Calculated properties

With DD-RSH-CAM, we obtain for LiSb3O4I2 (space group No. 38) a computed Eg of 2.3 eV.

With r2SCAN, we obtain for AgCd2GaSe4 (space group I-42m) a ΘD (elastic) of 194.4 K.

With PBEsol, we obtain for Be2C3 (space group No. 58) ([010] axis strained uniaxially by +1.2%) (remark: without LO-TO splitting) a highest Γ-point phonon frequency of 1855 cm⁻¹.

With HSE06, we obtain for ordered Mg0.25Cd0.75Te (space group No. 215) a computed minimum direct energy gap of 1.943 eV.

Calculations on Dy2ScInO (space group No. 123) with PBEsol (remark: doubtful) yield an electronic DOS in a window of about ±0.2 eV centered on the Fermi energy of 3.296 states/eV per atom.

With r2SCAN, we obtain for LaInSe2 (space group No. 11) a computed Eg of 1.4 eV.

With PET-MAD-S 1.6 (machine-learned potential), we obtain for Ra2ScBiO6 (space group No. 225) (remark: without LO-TO splitting) a highest Γ-point phonon frequency of 643 cm⁻¹.

Calculations on RhCo4 (space group No. 166) with LDA yield an electronic DOS in a window of about ±0.2 eV centered on the Fermi energy of 1.473 states/eV per atom, a spin polarization near the Fermi level of -32.21 % and a maximum spin magnetic moment on a single atom of 1.621 μB.